Crystal & Space group & System & Functional & Remark & Surface energy σ [J/m²] & experiment \\
\hline
rocksalt ScN & - & (001) face, d$_{slab}$ = 13.5 Å & LAK & doubtful: it includes the strain energy of another functional's geometry & 1.29 & - \\
trigonal ordered ZnSe$_{0.5}$S$_{0.5}$ & P3m1 & (11-20) face, d$_{slab}$ = 5.8 Å & PET-MAD-S 1.6 (machine-learned potential) & - & 0.46 & - \\
Pb2O3 & P21/c & (010) surface, 8.6 Å film & r²SCAN & doubtful: it includes the strain energy of another functional's geometry & 0.76 & - \\
C1b MnPtSb & - & (110) face, d$_{slab}$ = 6.6 Å & PBEsol & doubtful: it includes the strain energy of another functional's geometry & 1.36 & - \\
rhombohedral LiNbS$_{3}$ & R3c & (11-20) face, d$_{slab}$ = 6.3 Å & PBE & - & 0.25 & - \\
tetragonal Ti$_{2}$ZrCN$_{2}$ & I4/mmm & (110) face, d$_{slab}$ = 8.8 Å & PET-OMAD-S (machine-learned potential) & - & 1.26 & - \\
orthorhombic Ta$_{2}$NbC$_{3}$ & Immm & (001) face, d$_{slab}$ = 14.2 Å & PET-OMat-S (machine-learned potential) & - & 2.91 & - \\
ε-Ti$_{2}$N & - & (001) face, d$_{slab}$ = 4.6 Å & PBE & - & 2.58 & - \\
orthorhombic NbMn & Cmmm & (010) face, d$_{slab}$ = 11.1 Å & PET-OMat-S (machine-learned potential) & - & 1.79 & - \\
monoclinic GeSi$_{3}$C$_{3}$Sn & Cm & (010) face, d$_{slab}$ = 6.9 Å & PET-MAD-S 1.6 (machine-learned potential) & - & 1.82 & - \\
wurtzite AlN & - & (10-10) face, d$_{slab}$ = 5.4 Å & PBE+D3 & doubtful: it includes the strain energy of another functional's geometry & 2.64 & - \\
trigonal HfWN$_{2}$ & P-3m1 & (10-10) face, d$_{slab}$ = 7.6 Å & PBEsol & - & 1.28 & - \\
chalcopyrite AgGaS$_{2}$ & I-42d & (110) face, d$_{slab}$ = 10.0 Å & rev-vdW-DF2 & doubtful: it includes the strain energy of another functional's geometry & 0.52 & - \\
alpha-quartz SiO2 & P3221 & (0001) surface, 7.3 Å film & r²SCAN & - & 2.59 & SiO2 (quartz, P3121): mean surface energy 0.78 J/m² (powder) \\
monoclinic Al$_{2}$Si$_{2}$O$_{7}$ & C2/c & (001) face, d$_{slab}$ = 4.4 Å & PBE & doubtful: it includes the strain energy of another functional's geometry & 1.41 & - \\
orthorhombic Ta$_{2}$NbN$_{3}$ & Ima2 & (010) face, d$_{slab}$ = 8.9 Å & PBE & doubtful: it includes the strain energy of another functional's geometry & 3.23 & - \\
AlPb & C2/m & (100) surface, 5.3 Å film & PBEsol & - & 0.48 & - \\
monoclinic Sc$_{5}$InN$_{6}$ & C2/m & (100) face, d$_{slab}$ = 14.3 Å & TPSS & doubtful: it includes the strain energy of another functional's geometry & 2.81 & - \\
CdHgSSe & P3m1 & (11-20) surface, 6.5 Å film & MACE-MPA-0+D3(BJ) (machine-learned potential) & - & 0.38 & - \\
KAlF4 & I-4m2 & (100) surface, 14.6 Å film & PBE & - & 0.16 & - \\
orthorhombic ordered In$_{0.8}$Ga$_{0.2}$P & Imm2 & (100) face, d$_{slab}$ = 6.1 Å & PBEsol & - & 0.75 & - \\
body-centered cubic Au & - & (001) face, d$_{slab}$ = 11.6 Å & PW91 & doubtful: it includes the strain energy of another functional's geometry & 1.01 & Au (Fm-3m): mean surface energy 1.41 J/m² (near melting point) \\
Ti3CN2 & P-3m1 & (10-10) surface, 10.4 Å film & PBEsol & - & 3.36 & - \\
monoclinic Co$_{2}$Al$_{5}$ & C2/m & (001) face, d$_{slab}$ = 5.9 Å & PET-MAD-S 1.6 (machine-learned potential) & - & 1.73 & - \\
orthorhombic VWMoSi$_{6}$ & Fmm2 & (100) face, d$_{slab}$ = 6.8 Å & SevenNet-l3i5 (machine-learned potential) & - & 1.65 & - \\
In3TeSeS & P3m1 & (11-20) surface, 6.2 Å film & PBEsol & - & 0.32 & - \\
orthorhombic ordered Ta$_{0.5}$Nb$_{0.5}$N & Imm2 & (100) face, d$_{slab}$ = 7.2 Å & SevenNet-0 (machine-learned potential) & - & 2.37 & - \\
Heusler LiAg$_{2}$In & - & (110) face, d$_{slab}$ = 4.7 Å & PET-OMat-S (machine-learned potential) & - & 0.62 & - \\
monoclinic NaNiO$_{2}$ & - & (100) face, d$_{slab}$ = 5.0 Å & SevenNet-l3i5 (machine-learned potential) & - & 1.09 & - \\
ilmenite-type ZnTiO$_{3}$ & - & (0001) face, d$_{slab}$ = 14.1 Å & rigid-ion Morse (force field) & - & 0.98 & - \\
tetragonal rutile SnO$_{2}$ & - & (110) face, d$_{slab}$ = 6.8 Å & r²SCAN & - & 1.21 & - \\
trigonal Cd$_{2}$ZnS$_{3}$ & P3m1 & (11-20) face, d$_{slab}$ = 6.1 Å & PBE & - & 0.36 & - \\